{"compound": "Zr2CN", "space_group": "No. 166", "method": "revTPSS", "remark": "doubtful: it includes the strain energy of another functional's geometry", "energy relative to the Fmmm structure [meV/atom]": 2.29}
{"compound": "CuGe2", "space_group": "I4/mcm", "system": "started as I4/mcm", "method": "GGA-PBE", "remark": "doubtful: it includes the strain energy of another functional's geometry", "energy relative to the Fmmm structure [meV/atom]": 2.61}